Calculated properties

Crystal & Symmetry & System & Theory & Hole mass (harmonic mean over directions) [m_e] & Largest spin moment on one atom [μB] & Energy relative to the unstrained cell [meV/atom] & Mean in-plane stress, positive in tension [GPa] \\
\hline
ZnMn2TiO6 & R3 & -1.5% biaxial strain in the (0001) plane & DFT-PBEsol & 0.916 & 3.699 & 4.825 & -5.269 \\